DFT results

Formula	Space group	System	Functional	Remark	Result
TiB2	P6/mmm	vacancy-mediated migration of Cd, substitutional on the Ti site, paired with a Ti vacancy, chemical potentials limited by the elemental phases or spontaneous vacancy formation, competing compounds neglected	r2SCAN	this method missed its lab check; may not be converged with the cell's size; diffusion in real samples may be far faster	Ti-rich activation energy for diffusion via equilibrium vacancies 10.57 eV; B-rich activation energy for diffusion via equilibrium vacancies 7.21 eV
ZrB2	P6/mmm	vacancy-mediated migration of Os, substitutional on the Zr site, paired with a Zr vacancy, chemical potentials limited by the elemental phases or spontaneous vacancy formation, competing compounds neglected	optB86b-vdW on r²SCAN geometries	the same calculation in r2SCAN missed its lab check; may not be converged with the cell's size; diffusion in real samples may be far faster	Zr-rich activation energy for diffusion via equilibrium vacancies 9.79 eV; B-rich activation energy for diffusion via equilibrium vacancies 6.63 eV
Al2Pt	Fm-3m	vacancy-mediated migration of Ag, substitutional on the Al site, paired with an Al vacancy, chemical potentials limited by the elemental phases or spontaneous vacancy formation, competing compounds neglected	optB86b-vdW on r²SCAN geometries	the same calculation in r2SCAN missed its lab check; diffusion in real samples may be far faster	Pt-rich activation energy for diffusion via equilibrium vacancies 1.87 eV; Al-rich activation energy for diffusion via equilibrium vacancies 3.20 eV
HfC	Fm-3m	vacancy-mediated migration of Cd, substitutional on the Hf site, paired with a Hf vacancy, chemical potentials limited by the elemental phases or spontaneous vacancy formation, competing compounds neglected	optB86b-vdW on r²SCAN geometries	the same calculation in r2SCAN missed its lab check; a lower resting form isn't counted; a lower path may be missing; diffusion in real samples may be far faster	Hf-rich activation energy for diffusion via equilibrium vacancies 10.12 eV; C-rich activation energy for diffusion via equilibrium vacancies 8.70 eV
ScAl	Pm-3m	Pt migration by the vacancy mechanism, on Sc's site, paired with a vacancy of Sc, rich limits set by the pure elements or spontaneous vacancies, ignoring other compounds	RPBE on r²SCAN geometries	the same calculation in r2SCAN missed its lab check; the whole cell distorts, so it may depend on the cell's size; may not be converged with the cell's size; an upper bound; diffusion in real samples may be far faster	Sc-rich activation energy for diffusion via equilibrium vacancies 1.88 eV; Al-rich activation energy for diffusion via equilibrium vacancies 1.01 eV
Ni2Si	Pnma	vacancy-mediated migration of Mn, Ni sublattice, paired with V_Ni, lattice parameters b < a < c, rich limits at the elemental references or the onset of spontaneous vacancy formation, other compounds not considered	optB86b-vdW on r²SCAN geometries	the same calculation in r2SCAN missed its lab check; diffusion in real samples may be far faster	Ni-rich activation energy for diffusion via equilibrium vacancies 2.38 eV; Si-rich activation energy for diffusion via equilibrium vacancies 1.57 eV
TiTaN2	I41/amd	Rh migration by the vacancy mechanism, an ordered alloy, on N's site, paired with a vacancy of N	RPBE on r²SCAN geometries	the same calculation in r2SCAN missed its lab check; diffusion in real samples may be far faster	activation energy for diffusion including the vacancy formation energy relative to N2 3.45 eV
Al3Ni2	P-3m1	vacancy-mediated migration of W, substitutional on the Ni site, paired with a Ni vacancy, chemical potentials limited by the elemental phases or spontaneous vacancy formation, competing compounds neglected	RPBE on r²SCAN geometries	the same calculation in r2SCAN missed its lab check; an upper bound; diffusion in real samples may be far faster	Ni-rich activation energy for diffusion via equilibrium vacancies 3.41 eV; Al-rich activation energy for diffusion via equilibrium vacancies 1.92 eV
RhSi	Pnma	vacancy-mediated migration of Be, Si sublattice, paired with V_Si, lattice parameters b < a < c, rich limits at the elemental references or the onset of spontaneous vacancy formation, other compounds not considered	RPBE on r²SCAN geometries	the same calculation in r2SCAN missed its lab check; diffusion in real samples may be far faster	Rh-rich activation energy for diffusion via equilibrium vacancies 1.89 eV; Si-rich activation energy for diffusion via equilibrium vacancies 3.47 eV
AlMo3	Pm-3n	vacancy-mediated migration of Sc, substitutional on the Mo site, paired with a Mo vacancy, chemical potentials limited by the elemental phases or spontaneous vacancy formation, competing compounds neglected	r2SCAN	this method missed its lab check; an upper bound; diffusion in real samples may be far faster	Mo-rich activation energy for diffusion via equilibrium vacancies 6.59 eV; Al-rich activation energy for diffusion via equilibrium vacancies 6.24 eV
AlOs	Pm-3m	Al vacancy hopping, self-diffusion, X-rich limits taken at the pure elements or where vacancies form spontaneously, without other compounds of the system	PBEsol on r²SCAN geometries	the same calculation in r2SCAN missed its lab check; diffusion in real samples may be far faster	Os-rich activation energy for diffusion via equilibrium vacancies 6.08 eV; Al-rich activation energy for diffusion via equilibrium vacancies 6.79 eV
Ru2Al3	I4/mmm	V migration by the vacancy mechanism, on Al's site, paired with a vacancy of Al, rich limits set by the pure elements or spontaneous vacancies, ignoring other compounds	r2SCAN	this method missed its lab check; diffusion in real samples may be far faster	Ru-rich activation energy for diffusion via equilibrium vacancies 3.04 eV; Al-rich activation energy for diffusion via equilibrium vacancies 4.32 eV
IrO2	P42/mnm	K migration by the vacancy mechanism, on Ir's site, paired with a vacancy of Ir, rich limits set by the pure elements or spontaneous vacancies, ignoring other compounds	r2SCAN	this method missed its lab check; a structure wasn't relaxed in its final electronic state; an upper bound; diffusion in real samples may be far faster	Ir-rich activation energy for diffusion via equilibrium vacancies 8.02 eV; O-rich activation energy for diffusion via equilibrium vacancies 5.16 eV
VN	P-6m2	vacancy-mediated migration of Mn, substitutional on the V site, paired with a V vacancy, chemical potentials limited by the elemental phases or spontaneous vacancy formation, competing compounds neglected	RPBE on r²SCAN geometries	the same calculation in r2SCAN missed its lab check; diffusion in real samples may be far faster	V-rich activation energy for diffusion via equilibrium vacancies 6.24 eV; N-rich activation energy for diffusion via equilibrium vacancies 4.29 eV
Ni3Si	Pm-3m	vacancy-mediated migration of Cu, substitutional on the Ni site, paired with a Ni vacancy, chemical potentials limited by the elemental phases or spontaneous vacancy formation, competing compounds neglected	r2SCAN	this method missed its lab check; an upper bound; diffusion in real samples may be far faster	Ni-rich activation energy for diffusion via equilibrium vacancies 2.63 eV; Si-rich activation energy for diffusion via equilibrium vacancies 2.05 eV
NiAl	Pm-3m	Be migration by the vacancy mechanism, on Al's site, paired with a vacancy of Al, rich limits set by the pure elements or spontaneous vacancies, ignoring other compounds	r2SCAN	this method missed its lab check; an upper bound; diffusion in real samples may be far faster	Ni-rich activation energy for diffusion via equilibrium vacancies 3.07 eV; Al-rich activation energy for diffusion via equilibrium vacancies 4.12 eV
AlTi2N	P63/mmc	vacancy-mediated migration of Cd, occupying the Al lattice site, associated with a missing Al atom	optB86b-vdW on r²SCAN geometries	the same calculation in r2SCAN missed its lab check; diffusion in real samples may be far faster	Q with thermal equilibrium vacancies (relative to bulk Al) 3.80 eV
Al	Fm-3m	vacancy-mediated migration of Os, occupying the Al lattice site, associated with a missing Al atom	PBEsol on r²SCAN geometries	the same calculation in r2SCAN missed its lab check on differences between solutes	activation energy of diffusion with equilibrium vacancies 2.85 eV; Q at fixed vacancy concentration 2.16 eV